Calculated properties

Within HSE06+D3, monoclinic Y2Br4ICl (Cm) is found to have a minimum optical phonon frequency ω_min at the Γ point (imaginary modes negative) of 38.47 1/cm.

Within HSE06, rhombohedral InGa3P3Sb (R3m) is found to have a DOS within ~0.2 eV of EF of 0.062 states/eV per atom.

tetragonal WCu2Al (P4mm) was studied in MACE-MPA-0 (machine-learned potential), where its bulk modulus K equals 189 GPa.

Within r2SCAN, tetragonal MnRh2Al3 (P4/mmm) (+0.75% (001) biaxial strain) is found to have a unit-cell edge length a of 2.946 Å, a c lattice constant of 9.297 Å, a volumetric mass density of 7.032 g/cc, a mean nearest-neighbour distance of 2.587 Å, a shortest Mn nearest-neighbour distance of 2.635 Å and a longest center-to-vertex distance in the Mn coordination polyhedron of 2.635 Å.

Zn2SeTe (P-4m2) was studied in r2SCAN, where its ΔE relative to P3m1 equals -10.84 meV/atom.

Within BLYP, CaSc2ZrO6 (R-3) is found to have an average electron effective mass of 1.69 m_e.

Within HSE06, Cu2HgGeS2Te2 (C2) is found to have a computed Eg (direct) of 0.723 eV.

Within TM, tetragonal Al4AsS3 (I4/mmm) is found to have a DOS within ~0.2 eV of EF of 0.329 states/eV per atom.